DFT results

- bare Si(100), with buckled dimers (p(2×2)) versus amorphous Si2N2O with 1.7 NH2, 3.4 OH and 3.4 NH per nm², initial uptake of SiHCl3 with no inhibitor, precursor gas at 10 Pa: transition-state theory on HSE06-D3(BJ)//r2SCAN+rVV10 (no better than guessing on published processes) (remark: r2SCAN+rVV10 missed its lab check on sticking probabilities; first steps on ideal surfaces, not a film's selectivity; one patch of a glass that a learned potential made; the slab has a lower form; this approach missed its lab check on selectivity) log10 of the uptake-rate selectivity for bare Si over Si2N2O at 400 °C 1.8, log10 of the uptake-rate selectivity for bare Si over Si2N2O at 500 °C 1.8, log10 of the uptake-rate selectivity for bare Si over Si2N2O at 600 °C 1.6